{"compound": "clean (010) face of orthorhombic NiSi (Pnma, shortest axis b)", "system": "S atom (bonded to H and C, and to Ni of the surface) of intact adsorbed MeSH, adsorbed at a surface density of 0.89 × 10¹⁴ per cm²", "method": "r²SCAN ΔSCF on r²SCAN+rVV10 geometries", "remark": "not checked against measurements; the thin slab distorts; the surface is metastable, as it has a lower form; at best metastable, as a reacted form is lower", "core-level S 2p3/2 binding-energy shift (relative to S bonded to H and C in gaseous MeSH, after adding the adsorbate-free surface's work function) [eV]": -0.85, "initial-state part of the S 2p3/2 shift (relative to S bonded to H and C in gaseous MeSH, after adding the adsorbate-free surface's work function) [eV]": 1.97, "final-state (screening) part of the S 2p3/2 shift (relative to S bonded to H and C in gaseous MeSH, after adding the adsorbate-free surface's work function) [eV]": -2.82}